* CsNaY3O2F9 (space group Amm2, orthorhombic): the Bethe-Salpeter equation for an X-ray absorption spectrum (on r²SCAN's bands) cross-section at the first peak of the O K edge by the Bethe-Salpeter equation 5.80 Mb
* Ag2NOF7 (space group P21): the Bethe-Salpeter equation for an X-ray absorption spectrum (on r²SCAN's bands) cross-section at the first peak of the O K edge by the Bethe-Salpeter equation 8.86 Mb